Calculated properties

crystal, symmetry, system, functional, remark, result
6-layer MoS2 with AbA CaC AbA CaC AbA BcB stacking, -, "stacking listed bottom to top, anions in uppercase", HSE06-D3(BJ) on r2SCAN+rVV10 geometries, not checked against measurements, electrostatic potential step (vacuum above minus below) -51.3 mV; out-of-plane 2D polarization (positive upward) -0.454 pC/m
tetragonal perovskite BaTiO3, -, iron incorporated on the titanium sublattice (Fe_Ti), DD-RSH-CAM, the perfect host is probably unstable at 0 K; a charge may not be stable; this method missed its lab check on levels, zero phonon line (electron capture at charge 0) 3.30 eV; relaxation energy (electron capture at charge 0) 1.12 eV; mean phonon energy (electron capture at charge 0) 57 meV; lower bound on the Huang Rhys factor (electron capture at charge 0) 19.8; classical barrier to nonradiative capture (electron capture at charge 0) 1.05 eV; emission peak if radiative (electron capture at charge 0) 2.17 eV
4H-SiC, P63mc, "As on Si's site next to F on C's site, 4H polytype, charge +1, spin 1/2, on the hexagonal site of Si and the quasi-cubic site of C, about C1 symmetry, nucleus: F with 2 Si at 1.77 Å, part of the defect, 2.59 Å from the atom with the most spin", r2SCAN on HSE06 geometries, -, net spin on the atom (in its Voronoi cell) 0.067 electrons
clean TiN(100) surface, -, "ordered monolayer of the carboxylic acid C7HF5O2 (R-COOH → RCOO* + ½ H2, R = pentafluorophenyl)", optB88-vdW on rev-vdW-DF2 geometries, this kind of calculation missed its lab check, "packing density with the lowest energy per molecule (out of 2.8, 3.2 and 3.74) 3.74 molecules/nm²"